Within PBE0-D3(BJ), the gas-phase reaction Mo(OEt)4 → Mo(OH)(OEt)3 + C2H4 is found to have a size of the imaginary frequency along the reaction coordinate at the transition state of 1757 cm-1, a transition-state C-H bond length (bond being broken) of 1.468 Å, a transition-state O-C bond length (bond being broken) of 1.793 Å and an O···H separation in the TS structure for the nascent bond of 1.193 Å.
Within ωB97M-V, the gas-phase reaction Zr(MeCp)2Me(OMe) + NH3 → Zr(MeCp)2Me(NH2) + MeOH is found to have a size of the imaginary frequency along the reaction coordinate at the transition state of 201 cm-1, a transition-state N-H bond length (bond being broken) of 1.485 Å, a transition-state Zr-O bond length (bond being broken) of 2.288 Å, an O···H separation in the TS structure for the nascent bond of 1.060 Å and a Zr···N separation in the TS structure for the nascent bond of 2.321 Å.